Task: estimate the r2SCAN meta-GGA result for Zr3Cu3Al2 (P-62m).
Answer: electrons per atom (filled shells, Zr 4d) 3.1, band centre from the Fermi level (filled shells, Zr 4d) -1.46 eV, electrons per atom (filled shells, Cu 3d) 9.6, band centre from the Fermi level (filled shells, Cu 3d) -3.27 eV, electrons per atom (filled shells, Al 3p) 2.5 and band centre from the Fermi level (filled shells, Al 3p) -2.39 eV

Q: What does r2SCAN+U give for Rb2MnP4O12 (P21/c)?
A: The electrons per atom (filled shells, O 2p) is 5.0 and the band centre from the valence band top (filled shells, O 2p) is -3.98 eV.

Q: What does r2SCAN meta-GGA give for NbNi4 (Imma)?
A: The electrons per atom (filled shells, Nb 4d) is 4.4, the band centre from the Fermi level (filled shells, Nb 4d) is -3.45 eV, the electrons per atom (filled shells, Ni 3d) is 8.8 and the band centre from the Fermi level (filled shells, Ni 3d) is -2.27 eV.

Q: What does r2SCAN meta-GGA give for Mg2GeO4 (Imma)?
A: The electrons per atom (filled shells, Ge 4s) is 0.6, the band centre from the valence band top (filled shells, Ge 4s) is -6.91 eV, the electrons per atom (filled shells, Ge 4p) is 0.9, the band centre from the valence band top (filled shells, Ge 4p) is -4.02 eV, the electrons per atom (filled shells, O 2p) is 5.3 and the band centre from the valence band top (filled shells, O 2p) is -2.02 eV.

Task: estimate the r2SCAN+rVV10 result for the barium calcium selenide Ba4CaSe5 (R-3m).
Answer: electrons per atom (filled shells, Ba 5p) 6.0, band centre from the valence band top (filled shells, Ba 5p) -11.98 eV, electrons per atom (filled shells, Se 4p) 5.5 and band centre from the valence band top (filled shells, Se 4p) -1.01 eV

Q: What does r2SCAN meta-GGA give for Sc5PSe5 (C2/m)?
A: The electrons per atom (filled shells, Sc 3d) is 1.8, the electrons per atom (filled shells, P 3p) is 4.1, the band centre from the Fermi level (filled shells, P 3p) is -3.59 eV, the electrons per atom (filled shells, Se 4p) is 4.8 and the band centre from the Fermi level (filled shells, Se 4p) is -4.19 eV.

Task: estimate the r2SCAN+rVV10 result for As2Te3O11 (P-1).
Answer: electrons per atom (filled shells, Te 5p) 1.8, band centre from the valence band top (filled shells, Te 5p) -4.48 eV, electrons per atom (filled shells, O 2p) 5.0 and band centre from the valence band top (filled shells, O 2p) -2.87 eV

Task: estimate the r2SCAN meta-GGA result for the samarium chromium sulfide SmCrS3 (Pnma).
Answer: electrons per atom (filled shells, Sm 5d) 1.8, electrons per atom (filled shells, Cr 3d) 4.7, band centre from the valence band top (filled shells, Cr 3d) -2.56 eV, electrons per atom (filled shells, S 3p) 4.7 and band centre from the valence band top (filled shells, S 3p) -3.28 eV

Q: What does r2SCAN meta-GGA give for KCuPdO2 (Imma)?
A: The electrons per atom (filled shells, K 3p) is 6.0, the band centre from the valence band top (filled shells, K 3p) is -13.85 eV, the electrons per atom (filled shells, Cu 3d) is 9.5, the band centre from the valence band top (filled shells, Cu 3d) is -1.90 eV, the electrons per atom (filled shells, Pd 4d) is 8.6 and the band centre from the valence band top (filled shells, Pd 4d) is -2.52 eV.

Q: What does r2SCAN+rVV10 give for C6H8K2O8 (P21/c)?
A: The electrons per atom (filled shells, O 2p) is 4.8 and the band centre from the valence band top (filled shells, O 2p) is -3.24 eV.

Task: estimate the r2SCAN meta-GGA result for CuNiS2 (I-42d).
Answer: electrons per atom (filled shells, Cu 3d) 9.6, band centre from the Fermi level (filled shells, Cu 3d) -2.58 eV, electrons per atom (filled shells, Ni 3d) 8.5, band centre from the Fermi level (filled shells, Ni 3d) -2.74 eV, electrons per atom (filled shells, S 3p) 4.8 and band centre from the Fermi level (filled shells, S 3p) -4.01 eV

Task: estimate the r2SCAN meta-GGA result for NbCuZn intermetallic (P2_1/m).
Answer: electrons per atom (filled shells, Nb 4d) 4.6, band centre from the Fermi level (filled shells, Nb 4d) -1.88 eV, electrons per atom (filled shells, Cu 3d) 9.8, band centre from the Fermi level (filled shells, Cu 3d) -3.11 eV, electrons per atom (filled shells, Zn 3d) 9.9 and band centre from the Fermi level (filled shells, Zn 3d) -7.46 eV

Task: estimate the r2SCAN meta-GGA result for BiMgO2F (P2_1/m).
Answer: electrons per atom (filled shells, Bi 6s) 1.7, band centre from the valence band top (filled shells, Bi 6s) -7.71 eV, electrons per atom (filled shells, Bi 6p) 1.4, band centre from the valence band top (filled shells, Bi 6p) -2.91 eV, electrons per atom (filled shells, O 2p) 5.2 and band centre from the valence band top (filled shells, O 2p) -1.88 eV

Q: What does r2SCAN meta-GGA give for HfPd2Au intermetallic (P4/mmm)?
A: The electrons per atom (filled shells, Hf 5d) is 2.8, the band centre from the Fermi level (filled shells, Hf 5d) is -3.31 eV, the electrons per atom (filled shells, Pd 4d) is 9.2, the band centre from the Fermi level (filled shells, Pd 4d) is -3.54 eV, the electrons per atom (filled shells, Au 5d) is 9.7 and the band centre from the Fermi level (filled shells, Au 5d) is -4.81 eV.

Q: What does r2SCAN meta-GGA give for Ti3NbIn2 (P4/mmm)?
A: The electrons per atom (filled shells, Ti 3d) is 2.9, the band centre from the Fermi level (filled shells, Ti 3d) is -1.23 eV, the electrons per atom (filled shells, Nb 4d) is 4.5, the band centre from the Fermi level (filled shells, Nb 4d) is -1.43 eV, the electrons per atom (filled shells, In 5s) is 1.1 and the band centre from the Fermi level (filled shells, In 5s) is -6.11 eV.

Q: What does r2SCAN meta-GGA give for CmB3O6 (C2/c)?
A: The electrons per atom (filled shells, O 2p) is 4.9 and the band centre from the valence band top (filled shells, O 2p) is -3.67 eV.

Q: What does r2SCAN+rVV10 give for W2MoTe4S2 (P3m1)?
A: The electrons per atom (filled shells, W 5d) is 5.0, the band centre from the Fermi level (filled shells, W 5d) is -3.22 eV, the electrons per atom (filled shells, Mo 4d) is 5.5, the band centre from the Fermi level (filled shells, Mo 4d) is -2.32 eV, the electrons per atom (filled shells, Te 5s) is 1.8 and the band centre from the Fermi level (filled shells, Te 5s) is -11.36 eV.

Q: What does r2SCAN meta-GGA give for Ag2Hf(PO4)2 (P-3)?
A: The electrons per atom (filled shells, Ag 4d) is 9.9, the band centre from the valence band top (filled shells, Ag 4d) is -0.87 eV, the electrons per atom (filled shells, Hf 5d) is 1.7, the band centre from the valence band top (filled shells, Hf 5d) is -4.84 eV, the electrons per atom (filled shells, P 3p) is 1.1 and the band centre from the valence band top (filled shells, P 3p) is -5.78 eV.

Task: estimate the r2SCAN meta-GGA result for antiperovskite Fe3PtN.
Answer: electrons per atom (filled shells, Fe 3d) 6.5, band centre from the Fermi level (filled shells, Fe 3d) -3.25 eV, electrons per atom (filled shells, Pt 5d) 9.1, band centre from the Fermi level (filled shells, Pt 5d) -3.60 eV, electrons per atom (filled shells, N 2p) 4.4 and band centre from the Fermi level (filled shells, N 2p) -6.67 eV

Q: What does r2SCAN meta-GGA give for SrCa3Ni intermetallic (Pm-3m)?
A: The electrons per atom (filled shells, Ni 3d) is 9.2 and the band centre from the Fermi level (filled shells, Ni 3d) is -1.49 eV.

Q: What does r2SCAN+U give for NaCu4(AsO4)3 (C2/c)?
A: The electrons per atom (filled shells, Cu 3d) is 9.2, the band centre from the valence band top (filled shells, Cu 3d) is -3.14 eV, the electrons per atom (filled shells, As 4s) is 0.5, the band centre from the valence band top (filled shells, As 4s) is -8.91 eV, the electrons per atom (filled shells, As 4p) is 1.2 and the band centre from the valence band top (filled shells, As 4p) is -5.00 eV.

Task: estimate the r2SCAN meta-GGA result for the cobalt arsenide Co2As (Amm2).
Answer: electrons per atom (filled shells, Co 3d) 7.9, band centre from the Fermi level (filled shells, Co 3d) -2.11 eV, electrons per atom (filled shells, As 4s) 1.6, band centre from the Fermi level (filled shells, As 4s) -12.81 eV, electrons per atom (filled shells, As 4p) 3.8 and band centre from the Fermi level (filled shells, As 4p) -5.32 eV

Task: estimate the r2SCAN+rVV10 result for the nickel gallium telluride NiGa2Te4 (P1).
Answer: electrons per atom (filled shells, Ni 3d) 8.7, band centre from the Fermi level (filled shells, Ni 3d) -2.58 eV, electrons per atom (filled shells, Ga 4s) 1.2, band centre from the Fermi level (filled shells, Ga 4s) -7.25 eV, electrons per atom (filled shells, Ga 4p) 1.9 and electrons per atom (filled shells, Te 5s) 1.7

Task: estimate the r2SCAN+rVV10 result for the barium gold antimonide BaAu2Sb2 (P4/nmm).
Answer: electrons per atom (filled shells, Ba 5p) 6.0, band centre from the Fermi level (filled shells, Ba 5p) -13.90 eV, electrons per atom (filled shells, Au 5d) 9.7, band centre from the Fermi level (filled shells, Au 5d) -4.92 eV, electrons per atom (filled shells, Sb 5s) 1.8 and band centre from the Fermi level (filled shells, Sb 5s) -9.55 eV